First-principles data

[r²SCANh] InSiO₃ in C2/c: volume = 13 Å³ per atom
[r²SCAN+rVV10] Al₄MgCuCsGe₄S₁₂ in I-4: theoretical least direct gap = 2.07 eV
[the study of doping limits (r²SCAN+rVV10, against HSE06's band edges)] ZnCd₂Se₃ in Imm2: n-type doping limit below the conduction-band bottom = -0.62 eV, p-type doping limit above the valence-band top = -0.30 eV, lower doping limit = -0.62 eV
[DFT-r2SCAN] GdK₃Br₆ in P2₁/c, (001) face: surface energy = 0.2 J/m²
[DFT-r2SCAN] Hf₃In₂O₉ in C2: magnetic moment = 0.0 μB per atom
[DFT-r2SCAN] RhAlLa₂O₆ in P2₁/c: volume = 12 Å³ per atom
[DFT-r2SCAN] SnRh₇ in Fm-3m, (211) face: surface energy = 2.2 J/m²
[DFT-r2SCAN] V₂HfN₃ in Immm, ISPIN = 1: formation energy = -1.4 eV per atom
[DFT-r2SCAN] VTi₂HfO₆ in R3: volume = 11 Å³ per atom
[DFT-r2SCAN] NiSeS in Imma: formation energy = -0.3 eV per atom
[DFT-r2SCAN] Nb₂CsO₄ in Pmm2 (remark: the magnetic order is undecided): largest atomic moment = 0.09 μB, magnetisation = 0.03 T, size of the spin polarisation at Fermi level = 36 %
[DFT-r2SCAN] Rb3ScAs2 in Ibam, (010) surface: surface energy = 0.2 J/m²